Computed values

Compound & Space group & Method & Result \\
\hline
Hf3NbC4 & Pmmm & r²SCAN-L & electronic density of states near the Fermi level (within about 0.2 eV) 0.217 states/eV per atom \\
HfZrNb2Ge2 & I4mm & MACE-MPA-0 (machine-learned potential) & volume 19 Å^3/atom \\
TaNbRuCu & P2/m & MACE-MPA-0 (machine-learned potential) & bulk elastic modulus 179 GPa \\
LuSeF & P-6m2 & HSE06 & theoretical band gap E_g 2.5 eV \\